According to LAK on r2SCAN geometries, an O atom (of a hydroxyl; neighbours Ga at 1.85 Å (which has 4 O), In at 2.14 Å (3 O); H at 0.992 Å; 0.99 Å from the defect) at interstitial H (charge -1; as a hydroxyl; nearest metals Ga at 2.3 Å, In at 2.5 Å, In at 2.8 Å, In at 3.1 Å and In at 3.4 Å) in indium gallium oxide (amorphous, 1 In per 1 Ga) (remark: such values missed their lab check; a learned potential made the glass; metals trap two of the electrons, and in HSE06 such forms are almost never as stable as charge +1; includes a lasting rearrangement of the glass) has a quadrupole coupling C_Q of ¹⁷O of 6.54 MHz and a field-gradient asymmetry η of 0.69.
According to r2SCAN with a full core hole, an O atom (neighbours Ga at 1.86 Å (which has 5 O), Zn at 1.98 Å (4 O), Zn at 2.16 Å (5 O), In at 2.21 Å (5 O)) in amorphous In-Ga-Zn-O (In:Ga:Zn = 3:1:2) (defect-free quenched configuration #2, spectral broadening 1 eV, measured ZnO peak used as the energy calibration standard) (remark: not checked against measurements; a learned potential made the glass) has a peak cross-section of the O K-edge absorption (1st of 4 peaks) of 1.22 Mb, a peak cross-section of the O K-edge absorption (2nd of 4 peaks) of 0.71 Mb, a peak cross-section of the O K-edge absorption (3rd of 4 peaks) of 0.77 Mb and a peak cross-section of the O K-edge absorption (4th of 4 peaks) of 0.35 Mb.